Formula, Space group, System, Functional, Remark, Total magnetic moment per atom [Bohr magnetons per atom]
tetragonal CrPd₂Ag, P4/mmm, at p = 4 GPa, HSE06, -, 0.96
tetragonal Ba₂FeTaO₆, P4/mmm, -, PBEsol, not the ground state, 0.39